Compound; Space group; System; Theory; Result
RhPt3; I4/mmm; (100) surface, 5.8 Å film; MACE-MPA-0 (machine-learned potential); surface energy γ 1.96 J/m2
MgCd3STe3(11-20) surface; P3m1; 8.9 Å film; DFT (r2SCAN); surface energy γ 0.22 J/m2
Ti4CSb2P; P-3m1; neutral carbon monovacancy (V_C), 32-atom cell; DFT (PBEsol); average DOS within approximately ±0.4 eV of the Fermi level 0.659 states/eV per atom
LaFeSi2; Cmcm; As substituting for Si (5-fold site), 1 in 16; DFT (r2SCAN); "lattice constant a 4.158 Å; cell parameter along the b axis 17.25 Å; c-axis length 4.037 Å; average nearest-neighbor distance at the 5-coordinate dopant site 2.391 Å; change in average atomic volume 0.362 %"